First-principles data

Task: estimate the DD-PBE0 on HSE06 geometries result for a La_Hf-W_Hf pair in m-HfO₂ (charge -2, spin 3/2, about C1 symmetry, nucleus: W with 6 O at 2.03 to 2.20 Å, part of the defect and with the most spin) (remark: transition-metal guests' couplings missed their lab check; much of the isotropic part may be the PAW potential's error; the PAW potential made test molecules' isotropic parts too large; the orbital term is left out, and may be large; the isotropic part lacks core polarization).
Answer: A_iso(¹⁸³W) -185 MHz